CaLaRhPt [Amm2]
functional: r2SCAN meta-GGA
perceptual lightness L*: 78
a*: 0.00
CIELAB b* (+ yellow, − blue): 1
C*_ab: 1

La3Pt4As4 [Immm]
functional: r2SCAN meta-GGA
perceptual lightness L*: 71
a*: 0.00
CIELAB b* (+ yellow, − blue): 3
C*_ab: 3